Relaxed structures from a DFT study of randomly placed Zn atoms on Al sites in Al3Sc (Pm-3m); 5.8 per 100 lattice sites, or 8% of the Al sites

They can include metastable forms, forms that only their symmetry keeps from distorting, and reference structures, such as a clean host or a free molecule. Many lattices were held, and may come from another functional. Learned potentials proposed many of the starting structures, and made any amorphous part.

A periodic cell (144 Al, 52 Sc and 12 Zn atoms), relaxed in PBEsol with the lattice free:
208
Lattice="-0.0018 8.1296 -12.1938 -0.0007 12.1908 8.1268 16.2764 -0.0017 0.0012" pbc="T T T"
Sc 8.132 8.122 -12.183
Al 2.031 8.139 -10.168
Al 6.1 8.143 -10.151
Al 10.173 8.128 -10.165
Al 14.243 8.121 -10.163
Al 4.084 10.161 -10.152
Al 8.119 10.159 -10.156
Al 12.205 10.163 -10.168
Al 16.271 10.159 -10.163
Al 2.029 6.079 -8.143
Al 6.102 6.105 -8.132
Al 10.191 6.091 -8.113
Al 14.226 6.093 -8.117
Sc -0.001 8.126 -8.129
Sc 4.055 8.115 -8.135
Sc 8.15 8.118 -8.131
Sc 12.204 8.138 -8.138
Al 2.039 10.163 -8.129
Zn 6.101 10.158 -8.129
Al 10.166 10.163 -8.13
Al 14.241 10.161 -8.125
Sc 4.06 12.206 -8.133
Sc 8.141 12.202 -8.135
Sc 12.211 12.198 -8.123
Sc 16.27 12.197 -8.126
Al 2.027 14.225 -8.125
Al 10.176 14.225 -8.124
Al 6.108 4.063 -6.088
Al 10.19 4.077 -6.1
Al 14.22 4.077 -6.095
Al 0.001 6.093 -6.099
Al 4.066 6.099 -6.093
Al 8.133 6.099 -6.1
Zn 12.207 6.091 -6.097
Al 2.035 8.121 -6.096
Al 6.102 8.142 -6.112
Al 10.186 8.113 -6.096
Al 14.225 8.112 -6.098
Al 4.08 10.156 -6.116
Al 8.122 10.156 -6.114
Al 12.205 10.154 -6.098
Al 16.273 10.157 -6.095
Al 2.03 12.202 -6.094
Al 6.101 12.179 -6.116
Al 10.172 12.198 -6.098
Al 14.244 12.201 -6.077
Al 4.066 14.222 -6.091
Al 8.13 14.222 -6.098
Al 12.247 14.239 -6.076
Al 16.239 14.24 -6.074
Al 2.019 16.256 -6.088
Al 6.103 16.256 -6.106
Al 10.185 16.255 -6.094
Zn 14.241 16.257 -6.099
Sc 12.203 4.046 -4.051
Sc 4.069 4.061 -4.084
Sc 8.15 4.075 -4.082
Sc 16.265 4.063 -4.075
Al 6.101 6.082 -4.053
Al 10.188 6.095 -4.079
Al 14.223 6.092 -4.078
Sc 4.071 8.126 -4.06
Sc 8.134 8.123 -4.065
Sc 12.208 8.14 -4.055
Sc 16.272 8.121 -4.065
Al 2.037 10.157 -4.068
Al 6.102 10.16 -4.059
Al 10.162 10.157 -4.069
Al 14.246 10.167 -4.062
Sc 0.015 12.191 -4.062
Sc 4.066 12.183 -4.076
Sc 8.131 12.192 -4.068
Sc 12.197 12.177 -4.066
Al 6.085 14.22 -4.053
Al 10.18 14.224 -4.065
Zn 14.243 14.231 -4.07
Sc 0.006 16.265 -4.065
Sc 4.073 16.263 -4.084
Sc 8.133 16.252 -4.067
Sc 12.196 16.268 -4.058
Al 2.032 18.279 -4.06
Al 6.099 18.29 -4.062
Al 10.171 18.289 -4.071
Al 14.244 18.266 -4.075
Al 2.035 6.08 -4.047
Al 2.045 14.243 -4.02
Al 12.22 14.22 -2.055
Al 14.249 16.237 -2.055
Al 0.016 2.046 -2.032
Zn 8.132 2.038 -2.034
Al 12.21 2.026 -2.026
Al 4.063 2.063 -2.032
Al 10.146 4.047 -2.031
Zn 2.043 4.065 -2.032
Zn 6.106 4.064 -2.031
Al 14.249 4.064 -2.032
Al 0.007 6.082 -2.035
Al 4.068 6.061 -2.032
Al 8.121 6.072 -2.033
Al 12.202 6.091 -2.042
Al 2.031 8.129 -2.035
Al 6.101 8.127 -2.025
Al 10.17 8.126 -2.036
Al 14.245 8.122 -2.031
Al -0.001 10.162 -2.032
Al 4.067 10.165 -2.031
Al 8.133 10.16 -2.03
Al 12.206 10.162 -2.024
Al 2.05 12.2 -2.03
Al 6.087 12.202 -2.029
Al 10.169 12.19 -2.032
Al 14.247 12.21 -2.048
Zn 4.066 14.23 -2.032
Al 8.137 14.22 -2.032
Al 16.271 14.235 -2.045
Al 6.079 16.239 -2.035
Zn 2.044 16.256 -2.03
Al 10.169 16.255 -2.033
Al 0.008 18.273 -2.034
Al 4.05 18.267 -2.038
Al 8.135 18.282 -2.032
Al 12.206 18.286 -2.028
Sc 4.073 0.006 0
Al 2.038 2.047 -0.01
Al 6.12 2.049 -0.048
Al 10.155 2.029 -0.009
Al 14.243 2.028 -0.002
Sc 4.075 4.065 0.02
Sc 8.14 4.073 0.02
Sc 12.204 4.064 -0.006
Sc 16.269 4.064 0.009
Al 2.035 6.082 -0.018
Al 6.102 6.095 0.008
Al 10.169 6.095 -0.002
Al 14.241 6.1 0.005
Sc 4.059 8.121 -0.014
Sc 8.146 8.123 -0.011
Sc 12.208 8.12 -0.009
Sc 16.273 8.128 0.006
Al 6.101 10.143 0.015
Al 2.032 10.161 0.005
Al 10.185 10.159 0.013
Al 14.229 10.165 0.003
Sc -0.001 12.195 -0.002
Sc 4.069 12.183 0.011
Sc 8.133 12.188 0.004
Sc 12.209 12.201 -0.012
Al 2.049 14.242 -0.043
Al 6.088 14.223 -0.013
Al 10.172 14.222 -0.005
Al 14.243 14.216 0.012
Sc 12.211 16.239 -0.016
Sc 4.078 16.266 0.017
Sc 8.133 16.255 -0.001
Sc 16.262 16.251 0.006
Al 6.105 4.045 2.041
Al 2.035 4.068 2.028
Al 10.173 4.066 2.033
Al 14.238 4.067 2.035
Al 4.083 6.111 2.03
Al 8.124 6.114 2.034
Al 12.208 6.103 2.031
Al 16.268 6.098 2.032
Al 2.042 8.124 2.028
Zn 6.102 8.13 2.032
Al 10.18 8.141 2.029
Al 4.08 10.141 2.034
Al 8.116 10.139 2.027
Zn 12.213 10.161 2.037
Al 16.268 10.162 2.046
Al 2.036 12.2 2.03
Al 6.103 12.199 2.037
Al 10.185 12.174 2.029
Al 4.071 14.223 2.026
Al 8.139 14.222 2.037
Al 12.202 14.218 2.033
Al 16.27 14.218 2.028
Al 2.029 16.253 2.025
Al 14.223 8.172 2.056
Al 14.224 12.149 2.05
Al 6.105 6.108 4.049
Al 6.101 10.143 4.049
Al 10.197 10.16 4.05
Sc 8.14 12.175 4.05
Al 14.242 6.121 4.076
Sc 0.014 8.121 4.055
Sc 4.055 8.125 4.078
Sc 8.153 8.13 4.074
Sc 12.193 8.113 4.064
Al 2.028 10.163 4.065
Zn 14.233 10.152 4.06
Sc 0.01 12.202 4.065
Sc 4.072 12.199 4.064
Sc 12.195 12.206 4.074
Al 2.035 14.24 4.078
Al 6.125 14.241 4.107
Al 10.152 14.221 4.078
Al 14.242 14.213 4.063
Al 12.245 10.142 6.07
Al 16.235 10.14 6.077
Al 4.072 10.166 6.094
Al 8.138 10.165 6.094
Al 2.036 12.185 6.097
Al 6.117 12.2 6.09
Al 10.159 12.199 6.096
Al 14.245 12.185 6.079
Sc -0.002 12.185 8.121
Sc 12.211 12.181 8.122

A periodic cell (144 Al, 52 Sc and 12 Zn atoms), relaxed in PBEsol with the lattice free:
208
Lattice="-12.2106 -8.1382 -4.0731 -8.1383 4.0736 12.2041 -4.0757 12.2109 -8.1372" pbc="T T T"
Al -14.248 4.077 -10.175
Al -12.213 6.107 -10.184
Al -10.181 8.14 -10.174
Sc -12.201 8.14 -8.158
Al -14.251 2.039 -8.143
Sc -16.269 4.09 -8.14
Sc -12.217 4.073 -8.141
Al -14.244 6.138 -8.128
Al -10.179 6.104 -8.141
Sc -8.147 8.15 -8.141
Al -6.108 10.178 -8.142
Al -12.166 -2.018 -6.089
Al -14.233 -0.002 -6.108
Zn -10.179 0.003 -6.098
Al -16.298 2.039 -6.125
Al -12.195 2.018 -6.106
Al -8.163 2.017 -6.096
Al -18.316 4.062 -6.126
Al -14.244 4.066 -6.105
Al -10.182 4.08 -6.107
Al -16.267 6.124 -6.108
Al -12.231 6.126 -6.107
Al -8.149 6.109 -6.112
Al -10.191 8.148 -6.109
Zn -14.251 8.151 -6.109
Al -6.107 8.153 -6.09
Al -8.129 10.175 -6.091
Al -4.09 10.176 -6.087
Al -6.105 12.199 -6.087
Sc -12.214 -4.076 -4.075
Al -14.233 -2.034 -4.071
Zn -10.173 -2.024 -4.084
Sc -16.279 0.003 -4.081
Sc -12.219 0.01 -4.056
Sc -8.14 -0.002 -4.072
Al -18.316 2.043 -4.069
Al -14.249 2.041 -4.077
Al -10.163 2.016 -4.064
Sc -16.285 4.078 -4.077
Sc -12.209 4.069 -4.075
Sc -8.144 4.077 -4.084
Sc -4.091 4.066 -4.054
Al -18.316 6.109 -4.08
Al -14.249 6.124 -4.079
Al -10.185 6.108 -4.07
Al -6.109 6.113 -4.071
Sc -16.295 8.138 -4.066
Sc -8.155 8.133 -4.072
Sc -4.058 8.126 -4.068
Sc -12.212 8.152 -4.058
Al -10.178 10.177 -4.074
Zn -6.104 10.177 -4.072
Sc -8.157 12.22 -4.074
Al -6.125 2.018 -4.028
Al -14.269 10.184 -4.036
Al -6.106 8.158 -2.053
Al -8.128 10.178 -2.052
Al -12.205 -6.101 -2.044
Al -14.245 -4.066 -2.046
Al -10.172 -4.036 -2.036
Al -16.283 -2.034 -2.043
Al -12.179 -2.033 -2.038
Al -8.156 -2.012 -2.037
Al -18.312 0.005 -2.045
Al -14.245 0.003 -2.036
Al -10.156 -0.012 -2.041
Zn -6.111 0.009 -2.034
Al -16.283 2.039 -2.041
Al -12.217 2.037 -2.038
Zn -8.141 2.026 -2.037
Al -4.079 2.015 -2.038
Al -18.318 4.086 -2.025
Al -14.249 4.077 -2.043
Al -10.162 4.057 -2.04
Al -6.128 4.063 -2.033
Al -2.033 4.07 -2.041
Al -20.336 6.115 -2.024
Al -16.305 6.116 -2.025
Al -12.215 6.107 -2.04
Al -8.146 6.099 -2.039
Al -4.077 6.101 -2.037
Al -18.32 8.158 -2.023
Al -14.266 8.154 -2.043
Al -10.181 8.151 -2.035
Zn -16.279 10.189 -2.038
Al -12.227 10.196 -2.037
Al -10.186 12.214 -2.038
Al -14.245 -6.11 -0.005
Sc -16.275 -4.064 -0.003
Sc -12.225 -4.076 -0.016
Al -14.23 -2.03 -0.007
Zn -10.176 -2.045 0.002
Al -6.115 -2.017 -0.014
Sc -16.283 0 -0.001
Sc -12.209 0.009 -0.005
Sc -8.148 -0.002 0.012
Sc -4.062 -0.001 0.013
Al -18.317 2.046 -0.004
Al -14.245 2.036 -0.001
Al -10.161 2.031 -0.018
Al -6.123 2.02 -0.04
Al -2.036 2.031 0.001
Sc -20.364 4.063 -0.002
Sc -16.275 4.066 -0.003
Sc -12.21 4.071 -0.006
Sc -8.144 4.081 0.008
Sc -4.074 4.066 -0.01
Al -22.383 6.113 -0.002
Zn -18.32 6.109 -0.005
Al -14.255 6.108 -0.004
Al -10.181 6.11 -0.004
Al -6.105 6.109 -0.005
Sc -20.36 8.148 0.002
Sc -16.277 8.146 0.001
Sc -12.223 8.149 -0.007
Sc -8.141 8.143 -0.006
Al -18.318 10.172 -0.033
Al -14.268 10.202 -0.042
Al -10.176 10.18 -0.006
Sc -12.206 12.213 0.007
Sc -8.14 12.215 -0.003
Al -10.176 14.251 0.002
Al -14.233 -4.062 2.033
Al -12.171 -2.052 2.025
Al -8.194 -2.056 2.017
Al -16.278 -2.032 2.044
Al -18.321 0.007 2.036
Al -14.241 -0.003 2.031
Al -10.178 -0.008 2.028
Al -6.11 -0.004 2.02
Al -20.369 2.021 2.03
Al -16.282 2.04 2.03
Al -12.207 2.039 2.031
Al -8.144 2.036 2.025
Al -4.078 2.037 2.029
Al -22.391 4.079 2.026
Al -18.32 4.085 2.024
Al -14.243 4.073 2.032
Al -10.179 4.075 2.039
Al -6.105 4.07 2.03
Al -20.34 6.108 2.018
Al -16.301 6.105 2.018
Al -12.214 6.107 2.033
Al -8.144 6.109 2.034
Al -18.319 8.125 2.017
Al -14.254 8.149 2.025
Al -10.18 8.145 2.035
Al -16.289 10.178 2.022
Al -12.222 10.179 2.027
Al -8.143 10.179 2.03
Al -14.254 12.219 2.022
Al -10.175 12.211 2.037
Al -12.211 14.251 2.03
Sc -12.22 0.004 4.048
Sc -8.133 -0.006 4.047
Sc -20.364 4.07 4.049
Sc -16.271 -4.077 4.059
Al -18.297 -2.029 4.083
Al -14.241 -2.033 4.097
Sc -20.331 0.009 4.082
Sc -16.28 0.017 4.062
Al -14.246 2.037 4.073
Al -10.175 2.018 4.081
Al -6.109 2.041 4.069
Al -18.314 2.058 4.072
Sc -16.273 4.074 4.058
Sc -12.21 4.073 4.078
Sc -8.145 4.075 4.071
Al -18.321 6.093 4.083
Al -14.248 6.108 4.063
Al -10.177 6.126 4.086
Al -6.105 6.106 4.07
Sc -16.286 8.136 4.065
Sc -12.224 8.145 4.056
Sc -8.13 8.144 4.057
Al -14.252 10.182 4.071
Al -10.18 10.161 4.08
Sc -12.214 12.213 4.068
Al -18.298 -4.051 6.096
Al -20.354 -2.032 6.095
Zn -16.285 -2.03 6.098
Al -18.293 -0.002 6.116
Al -14.242 -0.016 6.101
Zn -10.183 -0.001 6.097
Al -16.318 2.047 6.115
Al -12.197 2.01 6.099
Al -8.156 2.019 6.098
Al -4.069 2.034 6.098
Al -14.253 4.075 6.109
Al -10.172 4.076 6.1
Al -6.106 4.073 6.105
Al -12.204 6.125 6.105
Al -8.15 6.125 6.107
Al -14.245 8.136 6.103
Zn -10.175 8.145 6.107
Al -12.2 10.161 6.102
Sc -20.345 -4.065 8.13
Al -18.298 -2.017 8.12
Sc -16.264 0.01 8.144
Sc -12.228 0.015 8.149
Al -10.175 2.024 8.121
Al -14.253 2.057 8.149
Sc -12.201 4.073 8.115
Sc -8.141 4.074 8.133
Al -10.175 6.126 8.121
Al -10.17 10.156 8.13
Al -12.223 2.06 10.166
Al -10.181 4.074 10.163

A periodic cell (144 Al, 52 Sc and 12 Zn atoms), relaxed in PBEsol with the lattice free:
208
Lattice="-4.0617 12.1942 -0.0009 -0.0007 0.0009 -16.2692 -16.2599 -4.0692 -0.0004" pbc="T T T"
Al -10.165 -2.032 -16.267
Sc -16.259 4.062 -16.253
Sc -12.186 4.063 -16.262
Sc -4.062 4.074 -16.264
Al -6.095 6.097 -16.268
Sc -4.075 8.131 -16.262
Al -10.144 10.161 -16.256
Al -6.11 10.161 -16.257
Al -16.254 -2.04 -14.224
Al -12.212 -2.035 -14.217
Al -8.14 -2.036 -14.236
Al -14.231 -0.014 -14.224
Al -10.165 -0.002 -14.236
Al -6.079 -0.015 -14.233
Al -2.046 -0.014 -14.237
Al -16.261 2.03 -14.232
Al -12.202 2.029 -14.236
Al -8.121 2.029 -14.236
Al -4.062 2.027 -14.241
Al -18.295 4.062 -14.24
Al -14.225 4.063 -14.24
Al -10.158 4.062 -14.232
Al -6.093 4.064 -14.234
Al -2.031 4.07 -14.237
Al -16.26 6.096 -14.243
Al -12.188 6.098 -14.234
Al -8.13 6.102 -14.236
Al -4.064 6.1 -14.23
Al -18.292 8.137 -14.228
Al -14.225 8.128 -14.239
Al -10.144 8.144 -14.234
Al -6.113 8.142 -14.232
Zn -8.127 10.156 -14.232
Al -4.06 10.16 -14.239
Zn -14.228 -2.036 -12.203
Al -10.187 -2.033 -12.187
Sc -16.265 0 -12.217
Sc -12.194 0.012 -12.208
Sc -8.13 -0.008 -12.203
Sc -4.059 0.013 -12.193
Al -18.28 2.032 -12.183
Al -14.247 2.019 -12.178
Al -10.159 2.029 -12.201
Al -6.096 2.033 -12.194
Al -2.008 2.034 -12.188
Sc -16.258 4.074 -12.213
Sc -12.201 4.054 -12.2
Sc -8.126 4.066 -12.197
Sc -4.058 4.061 -12.196
Al -18.291 6.106 -12.198
Al -14.222 6.095 -12.198
Al -10.162 6.095 -12.196
Al -6.091 6.098 -12.204
Sc -16.251 8.112 -12.211
Sc -12.193 8.134 -12.199
Sc -8.127 8.117 -12.185
Sc -4.061 8.134 -12.198
Al -10.141 10.163 -12.215
Al -6.11 10.159 -12.209
Sc -4.072 12.181 -12.214
Zn -16.261 -2.031 -10.178
Zn -12.198 -2.034 -10.178
Al -8.121 -2.032 -10.168
Al -14.243 -0.061 -10.182
Al -10.176 -0.018 -10.168
Al -6.096 0 -10.162
Al -2.015 0.015 -10.166
Zn -16.258 2.019 -10.17
Al -12.198 2.016 -10.165
Al -8.133 2.027 -10.166
Al -4.066 2.035 -10.163
Al -18.274 4.049 -10.169
Al -14.244 4.045 -10.162
Al -10.165 4.065 -10.165
Al -1.999 4.067 -10.171
Al -16.263 6.1 -10.167
Al -12.204 6.092 -10.167
Al -4.077 6.096 -10.154
Al -14.243 8.145 -10.169
Al -10.16 8.128 -10.161
Al -6.09 8.117 -10.153
Al -18.291 8.201 -10.188
Al -8.126 10.165 -10.172
Al -4.056 10.175 -10.17
Al -6.093 4.078 -10.144
Al -8.113 6.093 -10.149
Al -14.229 -2.02 -8.135
Al -10.179 -2.033 -8.145
Sc -16.265 -0.006 -8.13
Sc -12.196 0.001 -8.139
Sc -8.128 -0.003 -8.129
Sc -4.065 0.003 -8.131
Al -18.282 2.028 -8.15
Al -14.243 2.008 -8.145
Al -10.165 2.024 -8.131
Al -2.012 2.031 -8.146
Al -6.096 2.055 -8.118
Sc -16.259 4.067 -8.124
Sc -12.195 4.058 -8.13
Sc -8.146 4.057 -8.141
Sc -4.04 4.054 -8.145
Al -18.287 6.103 -8.142
Al -14.227 6.096 -8.135
Al -10.155 6.11 -8.116
Zn -6.092 6.086 -8.135
Sc -20.314 8.124 -8.128
Sc -16.263 8.127 -8.128
Sc -12.202 8.129 -8.146
Sc -8.126 8.136 -8.145
Sc -4.051 8.138 -8.136
Al -10.16 10.149 -8.119
Al -6.092 10.16 -8.133
Al -16.245 -2.022 -6.103
Al -12.215 -2.02 -6.107
Zn -14.23 -0.001 -6.096
Al -10.167 -0.003 -6.102
Al -6.095 0 -6.101
Al -2.032 0.007 -6.101
Al -16.241 2.014 -6.107
Al -12.218 2.011 -6.103
Al -8.109 2.045 -6.098
Al -4.075 2.048 -6.096
Al -18.295 4.053 -6.1
Al -14.222 4.069 -6.1
Al -10.153 4.054 -6.104
Zn -6.094 4.07 -6.112
Al -2.03 4.069 -6.101
Al -16.261 6.094 -6.098
Al -12.18 6.111 -6.103
Al -8.103 6.09 -6.12
Al -4.103 6.079 -6.128
Al -18.289 8.12 -6.097
Al -14.222 8.129 -6.101
Zn -10.156 8.128 -6.101
Al -6.102 8.116 -6.124
Al -12.183 10.143 -6.103
Al -8.141 10.143 -6.106
Al -4.062 10.161 -6.101
Al -14.229 -2.019 -4.077
Al -10.162 -2.032 -4.065
Sc -16.274 0.002 -4.058
Sc -12.189 0 -4.057
Sc -8.124 -0.001 -4.071
Sc -4.067 -0.011 -4.079
Sc 0.001 0.001 -4.066
Al -18.294 2.045 -4.058
Al -14.227 2.031 -4.064
Al -10.161 2.029 -4.069
Al -6.079 2.049 -4.068
Al -2.046 2.033 -4.051
Sc -16.256 4.057 -4.088
Sc -12.184 4.062 -4.083
Sc -8.136 4.064 -4.063
Sc -4.05 4.079 -4.07
Al -18.292 6.075 -4.052
Al -14.226 6.079 -4.055
Al -10.155 6.11 -4.092
Al -6.095 6.078 -4.081
Sc -16.257 8.125 -4.067
Sc -12.205 8.124 -4.057
Sc -8.111 8.124 -4.065
Sc -4.077 8.121 -4.084
Al -10.159 10.143 -4.085
Al -6.093 10.161 -4.076
Al -16.255 -2.037 -2.035
Al -12.201 -2.036 -2.035
Al -8.122 -2.031 -2.033
Al -14.233 -0.003 -2.041
Al -10.161 0.002 -2.031
Al -6.08 0.014 -2.041
Al -2.045 0.01 -2.035
Al -12.209 2.046 -2.036
Al -8.132 2.029 -2.038
Zn -4.063 2.033 -2.04
Al -16.263 2.058 -2.036
Zn -18.285 4.067 -2.037
Zn -14.232 4.06 -2.038
Al -10.169 4.066 -2.038
Al -6.076 4.053 -2.043
Al -2.043 4.051 -2.03
Al -16.259 6.061 -2.037
Al -12.208 6.078 -2.038
Al -8.124 6.089 -2.041
Al -4.05 6.105 -2.036
Al -18.289 8.128 -2.038
Al -14.23 8.131 -2.032
Al -10.16 8.122 -2.045
Al -6.085 8.125 -2.038
Al -4.058 10.147 -2.037
Al -8.128 10.165 -2.035
Al -14.231 -2.037 -0.007
Sc -16.261 0.001 -0.003
Sc -12.201 -0.001 0
Sc -8.121 -0.001 0
Sc -4.064 -0.003 -0.001
Al -18.292 2.045 -0.016
Al -14.229 2.044 -0.014
Al -10.16 2.029 0.001
Al -6.078 2.032 -0.016
Al -2.042 2.032 -0.012
Sc -8.124 4.061 -0.004
Al -18.292 6.08 -0.017
Al -14.224 6.081 -0.016
Al -10.158 6.094 0
Sc -16.259 8.122 -0.003
Sc -12.188 8.126 -0.004
Sc -8.127 8.12 -0.014
Sc -4.066 12.19 -0.002
